Crystal  System  Method  Remark  q_IAO(Si) in the ground state [e]
SiO₂-covered Si₃N₄  Si atom (bonded to 4 N at 1.69 to 2.03 Å; 2.9 Å from the defect's centre; 5.2 Å into the amorphous Si3N4 from the interface) at an N vacancy (charge +1; 5.8 Å into the amorphous Si3N4 from the interface) in a stack  HSE06  one small model of the interface; atoms move off their sites  1.46
SiO₂ on Si₀.₇₅Ge₀.₂₅(110) pseudomorphic to Si  Si atom (bonded to 2 Si at 2.33 to 2.35 Å and 2 Ge at 2.36 to 2.37 Å; 2.7 Å into the Si0.75Ge0.25 from the interface) in a stack  HSE06  one small model of the interface  0.03
structural model 3 of SiO₂ on (001)-oriented Si  Si atom (bonded to 1 F at 1.59 Å, 2 O at 1.62 to 1.63 Å and 1 Si at 2.28 Å; bonded to the added F; 0.4 Å into the amorphous SiO2 from the interface) at a regular Si-Si bond with added 2 F (charge 0; 0.6 Å into the Si from the interface) in a stack  HSE06  one small model of the interface; atoms move off their sites  1.50
SiO₂/4H-SiC (polar faces, model 4)  Si atom (bonded to 4 O at 1.59 to 1.63 Å; 5.5 Å into the amorphous SiO2 from the interface at the Si face (0001) of 4H-SiC) in a stack  HSE06  one small model of the interface  1.85